hybrid DFT (HSE06) predicts that tetragonal RuMoV2 [P4/mmm] has a mean atomic volume of 13.6 A^3/atom.

r2SCAN+rVV10 predicts that tetragonal Ga2Lu2La [I4/mmm] has a mean atomic volume of 25.7 A^3/atom.

vdW-DF2 predicts that YCuIn [C2/m] has a mean atomic volume of 23.5 A^3/atom.

hybrid DFT (HSE06) predicts that rhombohedral GaLuF6 [R-3] has a mean atomic volume of 16.1 A^3/atom.